* SnPbGe2 [P-4m2], -3% uniaxial strain along [001]: GGA-PBEsol strain energy per atom 4.112 meV per atom, uniaxial stress (+ tensile, − compressive) -1.345 GPa
* BaS [P63/mmc], uniaxially strained by +2.4% along [1-100], zero transverse strain: GGA-PBEsol strain energy per atom 3.757 meV per atom, uniaxial stress (+ tensile, − compressive) 1.660 GPa